Computed values

MS2 predicts that NbFeBC [P4/nmm, tetragonal] (remark: doubtful: it includes the strain energy of another functional's geometry) has a ΔE_f of -0.2 eV atom⁻¹.

PET-MAD-S 1.6+D3(BJ) (machine-learned potential) gives K₂CuAuC₄ [P4/mmm, tetragonal] a ΔE_f of 0.2 eV atom⁻¹.

PET-OMat-S (machine-learned potential) gives ordered Hf₀.₅Ti₀.₅MoSi₂ [Pmm2, orthorhombic] a ΔE_f of -0.3 eV atom⁻¹.

DFT (r2SCAN) gives LaMnRuP₂ [F222, orthorhombic] (remark: doubtful: it includes the strain energy of another functional's geometry) a ΔE_f of -1.0 eV atom⁻¹.

DFT-PBEsol gives AlGa3P2As2 [R3m] a ΔE_f of -0.4 eV atom⁻¹.

PET-OMat-S (machine-learned potential) gives Ru₃Co₂Si₅ [R3̄m, rhombohedral] a ΔE_f of -0.5 eV atom⁻¹.

vdW-DF-C09 gives Ir₃CuAl₄ [I4/mmm, tetragonal] (I4/mmm-ordered, unlike-pair fraction 42%) (remark: doubtful: it includes the strain energy of another functional's geometry) a ΔE_f of -0.8 eV atom⁻¹.

DFT (LDA) gives CsAs4N3O6 [P6/mmm] a ΔE_f of -1.1 eV atom⁻¹.

PET-MAD-S 1.6 (machine-learned potential) predicts that In₃Te₂ [R3̄m, rhombohedral] has a ΔE_f of -0.3 eV atom⁻¹.

DFT-PBEsol gives NbMoSi₂C₄ [P3m1, trigonal] a ΔE_f of 0.2 eV atom⁻¹.

BEEF-vdW predicts that Y₅Mo₂S₁₂ [C2/m, monoclinic] (remark: doubtful: it includes the strain energy of another functional's geometry) has a ΔE_f of -1.6 eV atom⁻¹.

DFT (LDA) predicts that CaSn₂Te₃ [P3̄m1, trigonal] has a ΔE_f of -0.7 eV atom⁻¹.

BEEF-vdW gives Mo3CrAl2C2 [P3m1] a ΔE_f of -0.2 eV atom⁻¹.

rVV10 gives ordered MgSnSe₁.₅Te₀.₅ [Amm2, orthorhombic] a ΔE_f of -0.6 eV atom⁻¹.

As measured, Mn3Si (Fm-3m) has a formation enthalpy of -137 kJ/mol, or -0.356 eV/atom (298 K). PET-OMat-S (machine-learned potential) gives Mn3Si [Pm-3m] a ΔE_f of -0.3 eV atom⁻¹.

DFT (LDA) gives TaNbCo4 [P63mc] (spins ferromagnetic) (remark: doubtful: it includes the strain energy of another functional's geometry) a ΔE_f of -0.3 eV atom⁻¹.

DFT (LDA) gives K₂CaPbI₆ [Fm3̄m, cubic] (remark: doubtful: it includes the strain energy of another functional's geometry) a ΔE_f of -1.5 eV atom⁻¹.

SOGGA predicts that Co₂Ni₃Al₃ [P4/mmm, tetragonal] (remark: doubtful: it includes the strain energy of another functional's geometry) has a ΔE_f of -0.4 eV atom⁻¹.

PET-OMat-S (machine-learned potential) predicts that LaAgGa [P6₃/mmc, hexagonal] has a ΔE_f of -0.5 eV atom⁻¹.

DFT (r2SCAN) gives ordered Mo₀.₅W₀.₅Ir₂Ga [P4/mmm, tetragonal] a ΔE_f of -0.4 eV atom⁻¹.

DFT-PBEsol predicts that In₂Ga₄PSb₅ [Cm, monoclinic] has a ΔE_f of -0.1 eV atom⁻¹.

WC gives NaRuS₂ [P3̄m1, trigonal] (remark: doubtful: it includes the strain energy of another functional's geometry) a ΔE_f of -0.6 eV atom⁻¹.

hybrid DFT (HSE06) gives Hf₃Sb₄ [I4/mmm, tetragonal] (remark: doubtful: it includes the strain energy of another functional's geometry) a ΔE_f of -0.5 eV atom⁻¹.

DFT (r2SCAN) gives Y₂NbCu₆ [P6/mmm, hexagonal] a ΔE_f of 0.0 eV atom⁻¹.

MACE-MPA-0 (machine-learned potential) gives SnCd2STe2 [C2/m] a ΔE_f of -0.3 eV atom⁻¹.

r2SCAN+rVV10 gives ordered PbS₀.₇₅Se₀.₂₅ [Pmm2, orthorhombic] a ΔE_f of -0.7 eV atom⁻¹.

TM predicts that Ir₃Au₂ [R3̄m, rhombohedral] (remark: doubtful: it includes the strain energy of another functional's geometry) has a ΔE_f of 0.3 eV atom⁻¹.

DFT-PBEsol gives Mg3Y3ZnSi2 [P-62m] a ΔE_f of -0.5 eV atom⁻¹.

DFT-PBEsol predicts that TaRh2 [C2/m] has a ΔE_f of -0.6 eV atom⁻¹.

DFT (r2SCAN) predicts that LaLiIn [P6₃/mmc, hexagonal] has a ΔE_f of -0.4 eV atom⁻¹.

DFT (LDA) predicts that YCoIn [C2/m, monoclinic] (remark: doubtful: it includes the strain energy of another functional's geometry) has a ΔE_f of -0.4 eV atom⁻¹.

DFT (r2SCAN) gives AuHg₂AlSe₄ [I4̄2m, tetragonal] a ΔE_f of -0.4 eV atom⁻¹.